{"formula": "underdense amorphous InGaZnO4 of density 5.24 g/cm³", "case": "9 O atoms (those within 4 Å of the defect) at interstitial H (charge -1; as H on metal; nearest metals Ga at 1.6 Å, Zn at 3.1 Å, Zn at 3.2 Å, Ga at 3.2 Å and Zn at 3.3 Å)", "xc": "r²SCAN", "remark": "not checked against measurements; a learned potential made the glass; usually not the lowest form at this charge; without the cell's charged background, about 0.2 eV higher per unit of positive charge", "average initial-state O 1s core-level binding energy shift relative to the same atoms in the defect-free structure [eV]": -0.14}
{"formula": "bare (110)-oriented molybdenum surface", "case": "surface Mo atom (bonded to 10 Mo, and to Al of the adsorbate; 0.1 Å below the adsorbate-free surface's top heavy atom) beside intact adsorbed AlMe2(OiPr), adsorbed at a surface density of 0.89 × 10¹⁴ per cm²", "xc": "r²SCAN+rVV10", "remark": "at best metastable, as a reacted form is lower", "lower end of the Mo–Mo bond-length range [angstrom]": 2.58, "d_max(Mo–Mo) [angstrom]": 3.24, "Mo–Al(ads) bond length [angstrom]": 2.66}
{"formula": "product adduct in the gas-phase ligand-exchange reaction of Zn(CH3)2 with BH3 to give ZnH(CH3) and BH2CH3", "case": "singlet spin state", "xc": "ωB97M-V//ωB97X-D3(BJ)", "remark": "not checked against measurements", "enthalpy minus the summed enthalpies of the isolated reactants, all at 298 K [kJ mol⁻¹]": -127.6}
{"formula": "gas-phase reaction Zr(OMe)4 + HF → ZrF(OMe)3 + MeOH", "xc": "transition-state theory on CCSD(T)//PBE0-D3(BJ)", "remark": "not checked against measurements; the reactants first form a complex; the barrier from the reactants' complex may be much higher", "log10(k_obs/s⁻¹) under pseudo-first-order conditions, 100 Pa co-reactant, 300 °C": 6.8, "log10(k_obs/s⁻¹) under pseudo-first-order conditions, 100 Pa co-reactant, 400 °C": 6.3}
{"formula": "α-cristobalite SiO2(101) with 4.9 Si-H per nm²", "case": "surface Si atom (bonded to 3 O, and to O of the adsorbate; 0.5 Å below the adsorbate-free surface's top heavy atom) beside reacted atomic O (turned into OH (with H from the slab, on Si)), adsorbed at a surface density of 0.61 × 10¹⁴ per cm²", "xc": "r²SCAN on r²SCAN+rVV10 geometries", "remark": "other products may be lower", "Bader charge on Si in the ground state [e]": 3.23, "Bader charge on core-ionised Si, counting the hole's positive charge [e]": 3.50}
{"formula": "HF-covered Si(100), 6.8 molecules/nm² adsorbed on the clean p(2×2) buckled-dimer reconstruction", "case": "in-plane supercell area: 1.18 nm2", "xc": "r²SCAN+rVV10", "remark": "a rebuilt layer, which a real surface needn't reach", "mean net atomic charge (Bader) of added H with 1 Si neighbours [e]": -0.65, "mean H-Si bond length for added H bonded to 1 Si [angstrom]": 1.484}
{"formula": "OH-terminated m-HfO2(-111) (terminal OH: 2.3 nm⁻², bridging OH: 2.3 nm⁻²)", "case": "Si atom (bonded to N and 3 C; one of 2 alike) of intact adsorbed SiMe3(NHSiMe3), adsorbed at a surface density of 0.76 × 10¹⁴ per cm²", "xc": "HSE06 ΔSCF on r²SCAN+rVV10 geometries", "remark": "not checked against measurements", "core-level Si 2p3/2 binding-energy shift (relative to Si bonded to N and 3 C in gaseous SiMe3(NHSiMe3)) [eV]": -0.03}
{"formula": "supported Pd_5 cluster on bare β-phase Mo2N(001)", "case": "best structure from the search, no reaction with the substrate", "xc": "PBEsol", "remark": "the same calculation in r2SCAN+rVV10 missed its lab check", "binding energy per atom relative to isolated adatoms (positive = bound) [eV]": 0.04, "ΔE for detaching one adatom to infinite separation on the surface [eV]": 0.44, "energy per metal atom referenced to the bulk phase of the metal [eV]": -0.06, "average binding energy per atom of the supported cluster, free-atom reference (positive = bound) [eV]": 4.51}
{"formula": "amorphous gallium-zinc oxide (1:5 Ga:Zn)", "case": "O atom (neighbours Ga at 1.87 Å (which has 4 O), Zn at 1.91 Å (3 O), Zn at 2.07 Å (4 O), Zn at 2.10 Å (4 O); 2.84 Å from the defect) at an O vacancy (charge +2; the missing O was bonded to 4 Zn; nearest metals Zn at 1.9 Å, Zn at 2.4 Å, Zn at 2.7 Å, Zn at 2.8 Å and Ga at 3.1 Å)", "xc": "HSE06 ΔSCF on r²SCAN geometries", "remark": "not checked against measurements; a learned potential made the glass; includes a lasting rearrangement of the glass; without the cell's charged background, about 0.2 eV higher per unit of positive charge", "E_B(O 1s) − ⟨E_B(O 1s, defect-free film)⟩ [eV]": 0.54}
{"formula": "copper", "sg": "Fm-3m, cubic", "case": "substitutional Cl-S pair (both on Cu sites), periodic simulation cell of 108 sites", "xc": "r²SCAN", "remark": "not checked against measurements; the two sharing one site, which wasn't tried, may be lower; the interaction reaches far, so further shells and periodic images may matter; only an order of magnitude, with no vibrational entropy", "log10 of the equilibrium association constant K = [XY]/([X][Y]) in dilute solution at 100 °C (pair and free-solute concentrations per host atom)": 7.8, "log10 of the equilibrium association constant K = [XY]/([X][Y]) in dilute solution at 400 °C (pair and free-solute concentrations per host atom)": 4.8}
{"formula": "gaseous SOF3", "case": "name: trifluorooxosulfur", "xc": "ωB97X-D3(BJ)", "sulfur–oxygen distance [angstrom]": 1.414, "distance from the S centre to the nearest ligand F atom [angstrom]": 1.555, "center-to-ligand d_max(S–F) [angstrom]": 1.652, "smallest F–S–F valence angle [degrees]": 91, "widest angle at sulfur between two S–F bonds [degrees]": 147, "smallest ∠(F–S–O) [degrees]": 105}
{"formula": "amorphous indium-zinc oxide (1:1 In:Zn)", "case": "O atom (bonded to 3 In and 1 Zn; 3.71 Å from the defect) at an O vacancy (charge 0; the missing O was bonded to 4 In; nearest metals In at 1.7 Å, In at 2.2 Å, In at 2.3 Å, In at 2.6 Å and Zn at 3.1 Å)", "xc": "LAK on r²SCAN geometries", "remark": "such values missed their lab check; a learned potential made the glass; includes a lasting rearrangement of the glass", "¹⁷O QCC (C_Q) [MHz]": -1.70}